Computed values

Task: estimate the DFT-r2SCAN result for an unsupported Ø 1.94 nm nanowire with [110] axial orientation, made of nickel monoaluminide (NiAl) [Pm-3m, No. 221] (102 atoms/cell, cell formula Al<sub>51</sub>Ni<sub>51</sub>).
Answer: N<sub>broken</sub>/N<sub>bulk</sub> for bonds no longer than 2.97 Å in the ideal cut 13 % and fraction of undercoordinated atoms in the ideal bulk-cut structure 43 %

Task: estimate the DFT-r2SCAN result for an unsupported Ø 0.44 nm nanowire with [10-10] axial orientation, made of ditantalum nitride (Ta<sub>2</sub>N) [P-3m1, No. 164] (6 atoms/cell, cell formula Ta<sub>4</sub>N<sub>2</sub>).
Answer: N<sub>broken</sub>/N<sub>bulk</sub> for bonds no longer than 2.61 Å in the ideal cut 33 % and fraction of undercoordinated atoms in the ideal bulk-cut structure 100 %

Q: What does DFT-r2SCAN give for a free-standing 0.57 nm diameter [110] nanowire of OsAl [Pm-3m] (8 atoms per repeat, as Al4Os4)?
A: The N<sub>broken</sub>/N<sub>bulk</sub> for bonds no longer than 3.12 Å in the ideal cut is 46 % and the fraction of undercoordinated atoms in the ideal bulk-cut structure is 100 %.

Q: What does DFT-r2SCAN give for an unsupported Ø 1.28 nm nanowire with [110] axial orientation, made of Al3 Hf1 [I4/mmm, No. 139] (D0₂₂ structure, 42 atoms per repeat, Al<sub>31</sub>Hf<sub>11</sub>)?
A: The N<sub>broken</sub>/N<sub>bulk</sub> for bonds no longer than 3.33 Å in the ideal cut is 21 % and the fraction of undercoordinated atoms in the ideal bulk-cut structure is 62 %.